a Ge dangling bond (backed by three Ge) with added H near the interface of GeO2 on Ge(001), 1.5 Å into the Ge from interface 2 by HSE06 (remark: one site in one model; shallow levels aren't counted; a lower structure may be missing) -> stable charge across the gap of Ge 0.00 e
a-InGaZnO4 at a low density of 5.53 g/cm³, O atom (bonded to 1 In and 2 Ga; to 1 In, 2 Ga and 1 Zn without the defect; 3.14 Å from the defect) at an O vacancy (charge 0; the missing O was bonded to 2 In and 2 Ga; nearest metals Ga at 1.8 Å, In at 1.9 Å, Ga at 2.4 Å, In at 2.6 Å and Ga at 3.4 Å) by r²SCAN (remark: such values missed their lab check; a learned potential made the glass) -> quadrupole coupling C_Q of ¹⁷O 4.74 MHz, field-gradient asymmetry η 0.36
Si-O bond breaking in SiH(CH3)2-OSiH3 by water attack in aqueous solution, as a cluster model of a silylated oxide or low-k film, 3 further explicit waters, in pure water, direct path with no adduct by PBE0-D3(BJ)/SMD//B3LYP-D4 (remark: this method missed its lab check) -> Gibbs energy barrier at 25 °C (largest rise from the reactants or any minimum reached first) 114.6 kJ/mol, log10 of the Eyring rate per bond in s⁻¹ (25 °C, in pure water) -7.3
Si2H6 adsorbed on Si-terminated tetragonal WSi2(112) precovered with 9.6 Si per nm², 1.24 nm² cell by rev-vdW-DF2 (remark: this method missed its lab check on clean surfaces; the surface itself rearranges) -> adsorption energy (negative if bound) -0.67 eV, change in adsorption energy from the clean surface (positive if weaker) -0.28 eV
diamond(111), with one H on each top C atom, recoil ejection of C from the surface, kick along the outward normal to the C atom, which has 4 C-C bonds to the surface and lies 1.59 Å below the highest atom, 0.88 nm² cell at 0 K, one trajectory after a recoil of 25.55 eV by r²SCAN molecular dynamics -> gain in potential energy (at 2.73 fs) 3.85 eV, gain in potential energy (at 5.81 fs) 7.71 eV, gain in potential energy (at 8.79 fs) 10.62 eV, gain in potential energy (at 13.24 fs) 14.33 eV, gain in potential energy (at 18.89 fs) 18.13 eV, gain in potential energy (at 27.67 fs) 20.17 eV
reaction AlH(Me-amd)* → Al(Me-amd)* + H* on Cu(111), Me-amd: N,N'-dimethylacetamidinate by r²SCAN+rVV10//rev-vdW-DF2 (remark: the same calculation in rev-vdW-DF2 missed its lab check) -> activation barrier from the adsorbed reactant 0.11 eV
the reaction ZrF* + H* → Zr* + HF* on Al-terminated D023-ZrAl3(110) by harmonic transition-state theory on rev-vdW-DF2 (remark: this method missed its lab check on barriers; the saddle is only one stage's, and another may be higher; DFT didn't follow the whole path) -> log10 of the forward rate constant in s⁻¹ (200 °C, per site at unit coverages) -15.4, log10 of the forward rate constant in s⁻¹ (300 °C, per site at unit coverages) -10.4, log10 of the forward rate constant in s⁻¹ (400 °C, per site at unit coverages) -6.9, log10 of the backward rate constant in s⁻¹ (300 °C, per site at unit coverages) 12.5
amorphous InGaZn4O7 capped with amorphous Al2O3, added N atom (bonded to 1 O at 1.50 Å, 2 Al at 1.88 to 1.94 Å and 1 Zn at 2.19 Å; 2.1 Å into the amorphous Al2O3 from the interface) at an O vacancy with 2 N in place of 2 O beside it (charge +2; 1.2 Å into the amorphous Al2O3 from the interface) in a stack by PBEsol ΔSCF on HSE06 geometries (remark: atoms' shifts narrowly missed their lab check; one small model of the interface; includes a wider rearrangement of the stack) -> core-level N 1s binding energy (on a scale that puts the mean O 1s line of the amorphous Al2O3 at 531 eV, calibrated to one measured line of each element) 398.69 eV
a-In-Ga-O (cation ratio In:Ga = 1:2), O atom (bonded to 2 In and 1 Ga; 2.46 Å from the defect) at interstitial H (charge -1; as H on metal; nearest metals In at 1.8 Å, Ga at 1.9 Å, Ga at 2.6 Å, In at 2.7 Å and Ga at 3.2 Å) by HSE06 on r²SCAN geometries (remark: such values missed their lab check; a learned potential made the glass; usually not the lowest form at this charge) -> quadrupole coupling C_Q of ¹⁷O 4.61 MHz
4H-silicon carbide, phosphorus dopant on a silicon site complexed with a nitrogen dopant on a carbon site, 4H polytype, charge 0, Cs symmetry by PBEsol at r²SCAN's lattice -> mean distance from P to 3 C neighbours (for the defect's P) 1.801 Å, mean distance from N to 3 Si neighbours (for the defect's N) 1.789 Å
*CH3CH(CH3)OH → *CH3CH(CH2)OH + *H on PF3*-precovered Ru(0001), 2.9 PF3* nm⁻², 1.02 nm² cell by RPBE//rev-vdW-DF2 -> activation barrier from the adsorbed reactant 0.97 eV, energy of the transition state less that on the clean surface, both relative to the gas 0.10 eV
amorphous In-Ga-Zn oxide (In:Ga:Zn = 3:2:1), In atom (bonded to 5 O; to 6 O without the defect; 2.24 Å from the defect) at an O vacancy (charge +2; the missing O was bonded to 4 In; nearest metals In at 2.2 Å, In at 2.4 Å, In at 2.5 Å, In at 2.5 Å and In at 3.0 Å) by r²SCAN (remark: not checked against measurements; a learned potential made the glass; without the cell's charged background, about 0.2 eV higher per unit of positive charge; with the core hole its sign may differ) -> initial-state In 1s binding-energy shift (relative to its element's mean in the defect-free film) -0.20 eV, initial-state In 1s binding-energy shift (relative to the same atom without the defect) 0.26 eV
substitutional Ir at a top-layer Al site of the Al-terminated NiAl(100) surface by rev-vdW-DF2 (remark: this method missed its lab check on pure metals) -> segregation energy (from the like site 5.7 Å deep, negative if this site is favored) -1.34 eV
polar o-phase of Hf0.5Zr0.5O2 (Pca2₁), (101) film at +2% biaxial strain, one quasi-random Hf16Zr16O64 cell, uniform polarization reversal through the tetragonal structure by r²SCAN+rVV10 (remark: this method missed its lab check; the tetragonal structure is distorted; real films switch at far lower fields) -> intrinsic coercive field from the path's steepest slope (forward) 10.7 MV/cm, intrinsic coercive field from the path's steepest slope (backward) 10.4 MV/cm
Ga3AlP4 [P-43m], Ti on Al's site, an ordered alloy by DD-RSH-CAM (remark: this method missed its lab check) -> highest stable charge 1 e, lowest stable charge -1 e
a-Ga-Zn-O (cation ratio Ga:Zn = 1:5), Zn atom (bonded to 4 O; 3.01 Å from the defect) at an O vacancy holding one H (charge -1; as H on metal; the missing O was bonded to 1 Ga and 2 Zn; nearest metals Ga at 1.5 Å, Zn at 1.5 Å, Zn at 1.9 Å, Zn at 3.1 Å and Zn at 3.2 Å) by r²SCAN (remark: not checked against measurements; a learned potential made the glass; it may ionize in a larger cell; metals trap two of the electrons, and in HSE06 such forms are almost never as stable as charge +1; without the cell's charged background, about 0.2 eV higher per unit of positive charge; with the core hole its sign may differ) -> initial-state Zn 1s binding-energy shift (relative to its element's mean in the defect-free film) 0.03 eV, initial-state Zn 1s binding-energy shift (relative to the same atom without the defect) 0.03 eV
HfAl2O5 (amorphous), reaction Hf-O + HCl → Hf-Cl + H-O of one molecule with one Hf-O bond, at one 2.27 Å bond picked as typical, with the attacked Hf bonded to 7 O, and the leaving O to 3 Al and 1 Hf at angles of 79°, 100° and 125° to the bond, in the product by r²SCAN+rVV10 (remark: a learned potential made the glass; other bonds change too; the molecule falls apart with no barrier) -> distance from the attacked Hf to the leaving O 3.40 Å, distance from the attacked Hf to the molecule's Cl 2.56 Å, distance from the molecule's Cl to the transferred H 2.92 Å, distance from the leaving O to the transferred H 0.99 Å
(100)-oriented Si0.5Ge0.5 (2×1 surface reconstruction, termination of 1 Cl/dimer atom), one impact of a neutral 5 eV H atom, incident along the normal, on a line that passes 0.53 Å from Cl 2.0 Å above the top and 1.22 Å from Ge at the top, slab at 0 K, depths below the host's highest atom, negative above it by r²SCAN molecular dynamics (remark: one trajectory, not a mean) -> gain in potential energy (at 68.5 fs) 0.08 eV
the reaction SiH3CH3* → CH3* + SiH3* on Si-terminated CoSi2(111) precovered with 1.8 PF3 per nm², 1.12 nm² cell by harmonic transition-state theory on r²SCAN+rVV10//rev-vdW-DF2 (remark: the same calculation in rev-vdW-DF2 missed its lab check on clean surfaces' barriers) -> log10 of the forward rate constant in s⁻¹ (200 °C) -5.5, log10 of the forward rate constant in s⁻¹ (300 °C) -2.5, log10 of the forward rate constant in s⁻¹ (400 °C) -0.4, log10 of the backward rate constant in s⁻¹ (300 °C, per site at unit coverages) -8.5, log10 of the reaction probability per collision from the gas (300 °C, if the layer doesn't block it) -14.7
gaseous Zr(C8H14NO2)2(NEt2)2 (C8H14NO2 has SMILES COCCN=C(C)C=C(C)[O-]), from the crystal with space group P21/c, 4 formula units per primitive cell by rev-vdW-DF2 -> dipole moment 2.59 D, mean Zr-O bond length 2.094 Å, mean Zr-N bond length 2.248 Å
CuBr(110) surface, reaction Cu(py)* + Br* → Cu vacancy + CuBr(py)(g) (py = pyridine) at a top Cu atom (originally bonded to 3 Br), 1.78 nm² cell by rev-vdW-DF2//r²SCAN+rVV10 (remark: not checked against measurements; the whole slab distorted, so it may not be the real surface) -> desorption energy of the etch product 1.47 eV
HZO (HfZrO4) [Pc, No. 7], gallium dopant on a hafnium site complexed with a fluorine dopant on an oxygen site, polar orthorhombic phase, Hf and Zr in alternate (001) planes, charge -1, spin 1/2, on the O site with 2 Hf and 1 Zr at a mean 2.11 Å, about C1 symmetry, nucleus: Zr with 7 O at 2.01 to 2.30 Å, 3.45 Å from the atom with the most spin by r²SCAN on HSE06 geometries (remark: this charge is never the stable one; the sign means little, as η is near 1) -> quadrupole coupling eQVzz/h of ⁹¹Zr 25.2 MHz
Pt [Fm-3m], interstitial P, under 1 bar of P2, if no compound forms by r²SCAN+rVV10 on rescaled r²SCAN geometries (remark: not checked against measurements; run without spin, though r2SCAN would give the crystal moments) -> log10 of the solubility in P atoms per host atom (800 °C) -2.8
AuSn [P63/mmc, No. 194], NiAs-type structure, in shear on (0001) along [1-100], other stresses relaxed by r²SCAN -> lowest phonon frequency (over a small supercell's wavevectors without the translations, negative if imaginary, at 12.2% shear strain) 0.84 THz
a-Ga-Zn-O (cation ratio Ga:Zn = 1:1), nearest metal to an H on metal at an O vacancy holding one H (charge +1) by HSE06 on r²SCAN geometries (remark: such values missed their lab check; a learned potential made the glass) -> size of the quadrupole coupling C_Q of ⁷¹Ga (mean over 14 sites where that is Ga) 17.7 MHz, size of the quadrupole coupling C_Q of ⁷¹Ga (lowest of 14 sites where that is Ga) 9.8 MHz, size of the quadrupole coupling C_Q of ⁷¹Ga (highest of 14 sites where that is Ga) 31.4 MHz, scatter (1σ) of the size of the quadrupole coupling C_Q of ⁷¹Ga (over 14 sites where that is Ga) 5.9 MHz
gas-phase adduct of Ga(OH)2F with H2O preceding protonolysis to Ga(OH)3 and HF, singlet by ωB97X-D3(BJ) -> entropy at 298 K and 1 bar relative to the separated reactants -125.5 J/(mol K), total Hirshfeld charge on the first reactant's atoms -0.25 e
a-In–Ga–Zn–O with cation ratio In:Ga:Zn = 1:4:1, O atom (bonded to 3 Ga; 3.06 Å from the defect) at an O vacancy (charge 0; the missing O was bonded to 3 In and 1 Ga; nearest metals Ga at 1.6 Å, In at 1.8 Å, In at 2.6 Å, In at 2.7 Å and Ga at 3.2 Å) by r²SCAN (remark: such values missed their lab check; a learned potential made the glass) -> quadrupole coupling C_Q of ¹⁷O 4.91 MHz, field-gradient asymmetry η 0.60
diamond-cubic Ge [Fd-3m], Bi on Ge's site next to C on Ge's site, at the measured lattice, charge 0, C3v symmetry, local vibrational mode: the 2nd highest of 2 by r²SCAN (remark: the cell may be too small; less sure, as it changed much with one k-point) -> harmonic wavenumber 331 cm-1, harmonic wavenumber (¹³C in place of ¹²C at the defect's C) 323 cm-1
a-In–Ga–Zn–O with cation ratio In:Ga:Zn = 2:3:1, O atom (bonded to 1 In and 3 Ga; to 1 In and 2 Ga without the defect; 2.59 Å from the defect) at interstitial H (charge -1; as H on metal; nearest metals Ga at 1.9 Å, Ga at 2.0 Å, In at 2.0 Å, Zn at 2.6 Å and In at 3.3 Å) by HSE06 on r²SCAN geometries (remark: such values missed their lab check; a learned potential made the glass; usually not the lowest form at this charge) -> quadrupole coupling C_Q of ¹⁷O -3.42 MHz
β-Si3N4 (0001) facet functionalized with NH2 at 6.0/nm² and NH at 6.0/nm², C atom (in a molecule with no bond to the surface; bonded to 3 H and C) of intact adsorbed EtCOOH, coverage 0.67 per nm² by PBEsol ΔSCF on r²SCAN+rVV10 geometries (remark: not checked against measurements) -> core-level C 1s binding-energy shift (relative to C bonded to 3 H and C in gaseous EtCOOH) -1.77 eV
*CH3CH2CH2CH2 → *CH3CH2CH2CH + *H on the Al/Ru-terminated RuAl(110) facet by rev-vdW-DF2 (remark: not checked against measurements) -> reaction energy (each species adsorbed separately) -0.29 eV
GaN(0001) surface with OH on three out of every four top Ga atoms and H2O on the fourth, reaction O-H* + Ti(NMe2)4 → O-Ti(NMe2)3* + HNMe2 (first ligand exchange), 1.05 nm² cell by HSE06-D3(BJ)//r²SCAN+rVV10 (remark: r2SCAN+rVV10 missed its lab check on barriers; a higher saddle may lie on the way; includes a rearrangement after desorption; other bonds change too; the polar slab has an unscreened field; the saddle covers only a later part of the step; the saddle may be that of another motion) -> overall barrier (largest rise from any state to a later one, desorption included) 0.05 eV